First-principles data

CdSeTeZn (P3m1, No. 156), under biaxial strain of -3% in the (0001) plane / DFT-PBEsol (remark: without LO-TO splitting) / highest Γ-point phonon frequency: 227 cm^-1